Computed values

formula, space group, case, method, remark, energy of substitution [eV]
CdZnO₂, "Cm, #8", "Ga dopant on a Cd site (site 4 of 4), 1 of 8 replaced", r2SCAN, -, -1.8
ZrIBr₂, "Amm2, #38", "Se dopant on a Br site (site 1 of 3), 1 of 16 replaced", PET-OMat-S+D3(BJ) (machine-learned potential), -, 0.7
NbAu2, Cmcm, "Li substituting for Au, 1 in 24", r2SCAN, -, 0.2
L12 VCo₃, -, "Ge dopant on a vanadium site, 1 of 8 replaced", r2SCAN, -, 0.5
CdAs2, I4122, "Cu substituting for Cd, 1 in 8", r2SCAN, -, 1.3
Hf₅Ti₂C₇, "P-1, #2", "Na dopant on a Hf site (site 3 of 3), 1 of 10 replaced", PET-OMAD-S (machine-learned potential), -, 7.0
CdZn₃Te₄, "P-4m2, #115", "Cl dopant on a Te site (next to 2 Cd and 2 Zn), 1 of 16 replaced", r2SCAN, -, 0.7
Sc₃Si₂, "P4/mbm, #127", "Al dopant on a Si site, 1 of 12 replaced", LDA, doubtful: it includes the strain energy of another functional's geometry, 1.2
RhCo₃PtAg, "Cm, #8", "Cu dopant on an Ag site, 1 of 6 replaced", r2SCAN, -, -0.6
Ba3SiO5, P-43m, "Al substituting for Si, 1 in 4", OFR2, doubtful: it includes the strain energy of another functional's geometry, 2.2
LaScGa₆, "P4/mmm, #123", "Sn dopant on a Ga site (next to 8 Ga and 4 La), 1 of 24 replaced", PBEsol, -, 0.0
A15 niobium-germanium, "Pm-3n, #223", "Li dopant on a Ge site, 1 of 8 replaced", LDA, doubtful: it includes the strain energy of another functional's geometry, 2.9
LaPd2Ge, Pnma, "Cu substituting for Pd, 1 in 16", r2SCAN, -, 1.1
Ca4AsBiO, I4mm, "F substituting for O, 1 in 5", PBEsol, -, 0.9
In₈P₃As₅, "P3m1, #156", "Al dopant on an In site (site 3 of 8), 1 of 24 replaced", r2SCAN, -, -0.5
VPt₃Se₅Te₃, "P3m1, #156", "In dopant on a Pt site (site 3 of 3), 1 of 9 replaced", r2SCAN+D3(BJ), -, 0.5
MgAl₂Se₄, "I-42m, #121", "Te dopant on a Se site, 1 of 20 replaced", PET-OMat-S (machine-learned potential), -, 0.8
Ni₅CuGe₂, "Pbam, #55", "Al dopant on a Ge site, 1 of 8 replaced", r2SCAN, -, -1.0
ScSnTe, P4/nmm, "Ti substituting for Sc, 1 in 8", HSE06, -, 1.3
ZrNi2Si2, I4/mmm, "Pd substituting for Zr, 1 in 5", PET-OMat-S (machine-learned potential), -, 2.9
Cs₂CdSnCl₆, "Fm-3m, #225", "S dopant on a Cl site, 1 of 18 replaced", HSE06, doubtful: it includes the strain energy of another functional's geometry, 2.5
Y2PtSi3, P6/mmm, "Ni substituting for Pt, 1 in 4", PBEsol, -, 0.9
Pb4Sn2S5Se, Pm, "Br substituting for S (site 1 of 5), 1 in 20", r2SCAN+rVV10, doubtful: it includes the strain energy of another functional's geometry, 0.1
BaIrIn4, Pmma, "Ge substituting for In (next to 2 Ir), 1 in 16", HSE06, -, -0.1
AgHg2InTe4, I-42m, "Al substituting for Hg, 1 in 8", r2SCAN+SOC, doubtful: it includes the strain energy of another functional's geometry, -0.2
HfTi3Al2, P-3m1, "V substituting for Hf, 1 in 6", r2SCAN+SOC, doubtful: it includes the strain energy of another functional's geometry, 0.6
Hf₆CN₅, "R-3, #148", "As dopant on a N site (site 1 of 3), 1 of 20 replaced", PBEsol, -, 4.8
Zr₄RuN₂, "Cmcm, #63", "S dopant on a N site, 1 of 8 replaced", r2SCAN+SOC, doubtful: it includes the strain energy of another functional's geometry, 0.9
Hf₆GeAs₂, "P31m, #157", "Nb dopant on a Hf site (12-fold site), 1 of 18 replaced", LDA, doubtful: it includes the strain energy of another functional's geometry, 0.4
mercury chromite (HgCr₂O₄), "Fd-3m, #227", "In dopant on a Hg site, 1 of 4 replaced", vdW-DF-cx, doubtful: it includes the strain energy of another functional's geometry, -0.8
xifengite (Fe₅Si₃), -, "Au dopant on a Si site, 1 of 12 replaced", MACE-MPA-0 (machine-learned potential), -, 3.0
InGa₅PAs₅, "Pm, #6", "Zn dopant on a Ga site (site 4 of 5), 1 of 10 replaced", HSE06, -, 1.0